1. amorphous InGaZnO_x (In/Ga/Zn molar ratio 3/1/2), O atom (of a hydroxyl; neighbours Zn at 2.14 Å (which has 5 O), In at 2.15 Å (6 O), In at 2.57 Å (6 O); H at 0.979 Å; 0.98 Å from the defect) at interstitial H (charge +1; as a hydroxyl; nearest metals Zn at 2.4 Å, In at 2.5 Å, In at 2.7 Å, Ga at 3.0 Å and In at 3.0 Å): HSE06 ΔSCF on r2SCAN geometries (remark: a learned potential made the glass; without the cell's charged background, about 0.2 eV higher per unit of positive charge) XPS chemical shift ΔEb of the O 1s level relative to its mean in the defect-free film 0.87 eV
2. amorphous Al2O3 between Mo(110) electrodes with 6.2 more O per nm², O atom (bonded to 2 Al at 1.75 to 1.83 Å and 1 Mo at 2.17 Å; bonded to the added Mo; 3.7 Å into the amorphous Al2O3 from the electrode's outer plane) at Mo on Al's site (1.9 Å into the amorphous Al2O3 from the electrode's outer plane) in a stack: PBEsol ΔSCF on r2SCAN geometries (remark: atoms' shifts narrowly missed their lab check; one small model of the interface; the stack has a lower, rebuilt form; includes a wider rearrangement of the stack; the shift's zero is unsure by a few tenths of an eV) O 1s core-level shift relative to the mean binding energy 3 to 5.5 Å from the metal in defect-free amorphous Al2O3 -1.15 eV, frozen-orbital (initial-state) contribution to the O 1s BE shift relative to the mean line of defect-free amorphous Al2O3 at 3–5.5 Å from the metal -0.56 eV, final-state contribution to the O 1s core-level shift relative to the average line 3 to 5.5 Å from the metal in defect-free amorphous Al2O3 -0.59 eV
3. bare amorphous InGaZnO4, O atom (in C6H15O3Si; bonded to C and Si; one of 2 alike) of reacted Si(OEt)4 (split into C6H15O3Si (on O and Zn) and C2H5O (on Zn)), coverage 0.86 per nm²: r2SCAN ΔSCF on r2SCAN+rVV10 geometries (remark: not checked against measurements; one small patch, and a learned potential made the glass; other products may be lower) O 1s core-level shift relative to O bonded to C and Si in gas-phase TEOS 0.77 eV, initial-state part of the O 1s shift (relative to O bonded to C and Si in gaseous Si(OEt)4) 1.72 eV, final-state (screening) part of the O 1s shift (relative to O bonded to C and Si in gaseous Si(OEt)4) -0.95 eV
4. corundum (alumina), oxygen divacancy (V(O)–V(O)), charge -2, atom: O with 3 Al at 1.79 to 1.85 Å, 2.5 Å from the defect: HSE06 ΔSCF on r2SCAN geometries (remark: such values missed their lab check) EB(O 1s) − EB(O 1s, perfect crystal) -1.49 eV
5. clean Ta(110) surface, O atom (in C8H10O2Ru; bonded to C, and to 3 Ta of the surface; one of 2 alike) of the adsorbed product of the step Ru(dmbd)(CO)3 → Ru(dmbd)(CO)2* + CO* (dmbd = 2,3-dimethylbutadiene), adsorbate coverage of 0.81 per nm²: RPBE ΔSCF on r2SCAN+rVV10 geometries (remark: not checked against measurements; the product may have lower forms) work-function-corrected O 1s binding-energy shift (φ of the adsorbate-free surface added) relative to C-bound O in the free Ru(dmbd)(CO)3 molecule -2.17 eV
6. a-In-Zn-O (cation ratio In:Zn = 2:1), O atom (of a hydroxyl; neighbours In at 2.21 Å (which has 6 O), In at 2.28 Å (6 O); H at 0.967 Å; 0.97 Å from the defect) at an O vacancy holding two H (charge +2; as one H on metal and a hydroxyl; the missing O was bonded to 2 In and 2 Zn; nearest metals In at 2.0 Å, Zn at 2.1 Å, In at 2.7 Å, Zn at 3.3 Å and Zn at 3.4 Å): LAK ΔSCF on r2SCAN geometries (remark: a learned potential made the glass; without the cell's charged background, about 0.2 eV higher per unit of positive charge) XPS chemical shift ΔEb of the O 1s level relative to its mean in the defect-free film 1.60 eV
7. amorphous InGaZnO_x (In/Ga/Zn molar ratio 4/2/3), O atom (neighbours Ga at 1.83 Å (which has 4 O), Zn at 1.88 Å (4 O), In at 2.02 Å (5 O)), pristine, quenched model 2: LAK ΔSCF on r2SCAN geometries (remark: not checked against measurements; a learned potential made the glass) XPS chemical shift ΔEb of the O 1s level relative to its mean in the defect-free film 0.30 eV
8. Cl-terminated Si(100)-(2×1) (one Cl per dimer atom), O atom (in CH2O2; bonded to H and C) of reacted HCOOH (inserted into a surface Si-Si bond), adsorbate coverage of 0.85 per nm²: PBEsol ΔSCF on r2SCAN+rVV10 geometries (remark: not checked against measurements; other products may be lower) change in oxygen 1s binding energy from that of oxygen bonded to hydrogen and carbon in HCOOH vapor -2.29 eV
9. bixbyite In2O3 (Ia-3), Rh on In's site, charge 0, on the In site with 6 O at 2.18 Å, atom: O with 1 Rh at 2.08 Å and 3 In at 2.16 to 2.22 Å, 2.1 Å from the defect: r2SCAN ΔSCF (remark: such values missed their lab check) EB(O 1s) − EB(O 1s, perfect crystal) 0.00 eV, initial-state O 1s binding-energy shift with respect to the pristine crystal 0.18 eV, final-state contribution to the O 1s core-level shift relative to the perfect crystal -0.18 eV
10. alpha-quartz silica (P3_221, #154), C–B defect pair (C(O)–B(Si)), charge +1, atom: O with 1 C at 1.28 Å and 1 Si at 1.76 Å, 1.3 Å from the defect: PBEsol ΔSCF on r2SCAN geometries (remark: such values missed their lab check; less sure, as charge may have moved towards the hole) EB(O 1s) − EB(O 1s, perfect crystal) 3.03 eV
11. a-Al2O3 on a-InGaZnO4, O atom (bonded to 1 Ga at 1.80 Å and 2 Zn at 1.98 to 2.00 Å; 3.3 Å from the defect's centre; 1.2 Å into the amorphous InGaZnO4 from the interface) at an O vacancy with added N (charge +3; spin moment 2 μB; 2.7 Å into the amorphous InGaZnO4 from the interface) in a stack: HSE06 ΔSCF (remark: atoms' shifts narrowly missed their lab check; one small model of the interface; the mean of any spin-split line; includes a wider rearrangement of the stack; atoms move off their sites) change in the same atom's O 1s binding energy on introducing the defect 1.53 eV
12. non-crystalline Ga2O3, O atom (of a hydroxyl; neighbours Ga at 1.86 Å (which has 4 O), Ga at 1.96 Å (5 O); H at 0.994 Å; 0.99 Å from the defect) at interstitial H (charge +1; as a hydroxyl; nearest metals Ga at 2.4 Å, Ga at 2.5 Å, Ga at 2.6 Å, Ga at 2.7 Å and Ga at 3.2 Å): HSE06 ΔSCF on r2SCAN geometries (remark: a learned potential made the glass; without the cell's charged background, about 0.2 eV higher per unit of positive charge) XPS chemical shift ΔEb of the O 1s level relative to its mean in the defect-free film 1.45 eV
13. amorphous SiO2 on amorphous InGaZnO4 (model 2), O atom (bonded to 2 Ga at 1.93 to 1.99 Å and 2 Zn at 2.11 Å; 3.9 Å from the defect's centre; 3.9 Å into the amorphous InGaZnO4 from the interface) at N on O's site with added H (charge 0; 0.6 Å into the amorphous InGaZnO4 from the interface) in a stack: PBEsol ΔSCF on HSE06 geometries (remark: atoms' shifts narrowly missed their lab check; one small model of the interface) change in the same atom's O 1s binding energy on introducing the defect -0.02 eV, O 1s core-level shift in the initial-state approximation, with respect to the same atom in the absence of the defect -0.02 eV, final-state relaxation contribution to the O 1s BE shift vs. the same atom with no defect 0.00 eV
14. TiN(001)/m-HfO2(010)/TiN(001) stack, O atom (bonded to 3 Hf at 2.06 to 2.25 Å and 1 La at 2.38 Å; bonded to the added La; 4.4 Å into the monoclinic HfO2(010) from the electrode's outer plane) at La on Hf's site (2.8 Å into the monoclinic HfO2(010) from the electrode's outer plane) in a stack: r2SCAN ΔSCF (remark: atoms' shifts narrowly missed their lab check; one small model of the interface; the stack has a lower, rebuilt form; the shift's zero is unsure by a few tenths of an eV) O 1s core-level shift relative to the mean binding energy 3 to 5.5 Å from the metal in defect-free monoclinic HfO2(010) -0.10 eV
15. amorphous Al2O3 between Ru(0001) electrodes, O atom (bonded to 4 Al at 1.91 to 1.98 Å; 4.7 Å into the amorphous Al2O3 from the electrode's outer plane) in a stack: PBEsol ΔSCF on r2SCAN geometries (remark: atoms' shifts narrowly missed their lab check; one small model of the interface; the stack has a lower, rebuilt form; the shift's zero is unsure by a few tenths of an eV) O 1s core-level shift with respect to the mean binding energy in a-Al2O3 3–5.5 Å from the metal 0.41 eV, O 1s core-level shift in the initial-state approximation with respect to the mean line in the amorphous Al2O3 between 3 and 5.5 Å from the metal 0.40 eV, electronic relaxation contribution to the O 1s BE shift vs. the average over oxygen atoms 3 to 5.5 Å from the metal in amorphous Al2O3 0.01 eV
16. HZO (Pc, #7), polar orthorhombic phase, Hf and Zr in alternate (001) planes, atom: O with 2 Hf at 2.13 to 2.25 Å and 2 Zr at 2.13 to 2.26 Å: r2SCAN ΔSCF (remark: such values missed their lab check) O 1s XPS chemical shift vs. the mean of all oxygen sites in the defect-free crystal 0.23 eV
17. single-layer MoS2 with an amorphous Al2O3 overlayer, O atom (bonded to 3 Al at 1.79 to 1.83 Å; 3.0 Å from the defect's centre; 2.3 Å into the amorphous Al2O3 from the interface) at an O dangling bond (backed by one Al) (charge +1; 0.2 Å into the amorphous Al2O3 from the interface) in a stack: r2SCAN ΔSCF on HSE06+D3(BJ) geometries (remark: atoms' shifts narrowly missed their lab check; one small model of the interface; atoms move off their sites) change in the same atom's O 1s binding energy on introducing the defect -0.14 eV
18. amorphous InGaZnO_x (In/Ga/Zn molar ratio 1/1/2), O atom (neighbours Ga at 1.88 Å (which has 4 O), Zn at 1.96 Å (3 O), Zn at 2.06 Å (4 O), Zn at 2.17 Å (4 O); 2.98 Å from the defect) at an O vacancy holding one H (charge -1; as H on metal; the missing O was bonded to 1 In, 1 Ga and 2 Zn; nearest metals Zn at 2.0 Å, Ga at 2.0 Å, In at 2.1 Å, Zn at 2.3 Å and Zn at 3.4 Å): HSE06 ΔSCF on r2SCAN geometries (remark: not checked against measurements; a learned potential made the glass; it may ionize in a larger cell; metals trap two of the electrons, and in HSE06 such forms are almost never as stable as charge +1; without the cell's charged background, about 0.2 eV higher per unit of positive charge) XPS chemical shift ΔEb of the O 1s level relative to its mean in the defect-free film 0.70 eV
19. monoclinic hafnium oxide, S-for-O substitution, charge 0, on the O site with 3 Hf at 2.04 to 2.14 Å, atom: O with 4 Hf at 2.08 to 2.26 Å, 4.3 Å from the defect: PBEsol ΔSCF on r2SCAN geometries (remark: such values missed their lab check) O 1s binding energy shift with respect to the corresponding site in the pristine bulk 0.29 eV, O 1s XPS chemical shift vs. the mean of all oxygen sites in the defect-free crystal 0.52 eV
20. a-HfO2 on a-InGaZnO4, O atom (bonded to 1 Ga at 1.81 Å, 1 Zn at 1.98 Å and 1 In at 2.11 Å; 6.5 Å into the amorphous InGaZnO4 from the interface) in a stack: r2SCAN ΔSCF on HSE06 geometries (remark: atoms' shifts narrowly missed their lab check; one small model of the interface) O 1s XPS peak shift towards higher binding energy from the average position inside the amorphous InGaZnO4 0.19 eV
21. amorphous InGaZnO_x (In/Ga/Zn molar ratio 2/1/1), O atom (neighbours Zn at 1.92 Å (which has 4 O), Zn at 2.08 Å (4 O), In at 2.14 Å (5 O), In at 2.15 Å (5 O); 3.33 Å from the defect) at an O vacancy (charge +2; the missing O was bonded to 3 In and 1 Zn; nearest metals Zn at 2.1 Å, In at 2.2 Å, In at 2.8 Å, In at 2.9 Å and Ga at 3.1 Å): r2SCAN ΔSCF (remark: not checked against measurements; a learned potential made the glass; includes a lasting rearrangement of the glass; without the cell's charged background, about 0.2 eV higher per unit of positive charge) XPS chemical shift ΔEb of the O 1s level relative to its mean in the defect-free film 0.38 eV
22. Ru(0001)-(2×2) with 0.25 ML of O in hcp sites, O atom (in Cl3MoO; bonded to Mo) of reacted MoOCl4 (split into Cl3MoO (on O and Ru) and Cl (on Ru)), adsorbate coverage of 0.99 per nm²: r2SCAN ΔSCF on r2SCAN+rVV10 geometries (remark: not checked against measurements; other products may be lower) O 1s BE shift (after adding the work function of the surface without adsorbates, reference: O attached to Mo in MoOCl4 vapor) -3.80 eV, O 1s XPS shift due to initial-state effects, relative to Mo-bound O in MoOCl4 vapor, after adding the work function of the surface without adsorbate -1.23 eV, O 1s BE shift due to final-state effects, referenced to O bound to Mo in MoOCl4 vapor (WF of the adsorbate-free surface added to the BE) -2.57 eV
23. clean GaAs(110) surface, O atom (bonded to C, and to Ga of the surface) of intact adsorbed acetic acid, adsorbate coverage of 0.74 per nm²: PBEsol ΔSCF on r2SCAN+rVV10 geometries (remark: not checked against measurements; less sure, as electrons probably drifted into a level that the hole pulls down) O 1s binding energy shift relative to O bonded to C in gas-phase AcOH -0.41 eV
24. a-In-Ga-O (cation ratio In:Ga = 2:1), O atom (neighbours Ga at 1.88 Å (which has 5 O), Ga at 2.04 Å (5 O), In at 2.15 Å (6 O); 2.49 Å from the defect) at an O vacancy (charge 0; the missing O was bonded to 1 In and 2 Ga; nearest metals Ga at 2.0 Å, In at 2.1 Å, Ga at 2.3 Å, In at 2.4 Å and In at 3.2 Å): r2SCAN ΔSCF (remark: not checked against measurements; a learned potential made the glass) XPS chemical shift ΔEb of the O 1s level relative to its mean in the defect-free film 0.18 eV